First-principles data

At the one-shot HSE06 on r2SCAN+rVV10 orbitals and geometries level, a free-standing rutile (P42/mnm) TiO2(101) slab with 6 cation layers (2×1 slab, coverage of 1 H2O per 50 Å² on each face) (remark: not checked against measurements; sensitive to the arrangement of H; one-shot gaps come out too wide in this compound; the k-mesh can miss a band edge) shows an electron affinity (from the bulk band edge, mean of both faces) of 3.31 eV.
According to one-shot HSE06 on r2SCAN+rVV10 orbitals and geometries, a freestanding (101)-oriented tetragonal HfO2 (P42/nmc) thin film with a thickness of 5 cation layers (top and bottom surfaces each with 1 × (3 O removed, 2 N put in their place) per 45 Å² in-plane cell, indices in the 3.6 × 3.6 × 5.2 Å basis) (remark: not checked against measurements; it may have no barrier to the lower form; only metastable; the k-mesh can miss a band edge) has an electron affinity (from the bulk band edge, mean of both faces) of 1.54 eV.
At the HSE06 on r2SCAN+rVV10 geometries level, a free-standing (100) film of 6 cation layers cut from antipolar orthorhombic (Pbca) Hf0.5Zr0.5O2 (indexed on a 10.0 × 5.2 × 5.1 Å cell, Hf and Zr in alternate planes, with 3 H2O taken up on each face per 27 Å² cell) (remark: not checked against measurements; some molecules are loosely bound and turn easily; sensitive to the arrangement of H; the k-mesh can miss a band edge) shows an electron affinity (from the bulk band edge, face with the higher vacuum level) of 3.08 eV and an electron affinity (from the bulk band edge, face with the lower vacuum level) of 1.68 eV.
At the r2SCAN+rVV10 level, a freestanding (112)-oriented tetragonal ZrO2 (P42/nmc) thin film with a thickness of 8 cation layers (indexing cell 3.6 Å × 3.6 Å × 5.2 Å, HF uptake of 3 per 37 Å² per side) (remark: not checked against measurements; it may have no barrier to the lower form; sensitive to the arrangement of H; only metastable; the k-mesh can miss a band edge) shows an electron affinity (from the bulk band edge, mean of both faces) of 3.41 eV.